First-principles data

crystal, space group, method, shear modulus [GPa], Young's modulus E [GPa]
cubic PaAs (protactinium arsenide), "Fm-3m, #225", r2SCAN, 64, 163
Y5Ru3, P4/mmm, r2SCAN, 33, 85
rock-salt ThS, -, r²SCAN+rVV10, 42, 113
orthorhombic Cs2Te2 (cesium telluride), "Cmmm, #65", r²SCAN+rVV10, 10, 24
Cs2Mn2ZnAlAs4, C222, r2SCAN, 21, 51
ZnAs2O4, P21/c, r2SCAN, 18, 46
triclinic NaLiBe3O4 (sodium lithium beryllium oxide), "P-1, #2", r2SCAN, 94, 232
AgIn3As2Te2, P-4m2, r²SCAN+rVV10, 19, 50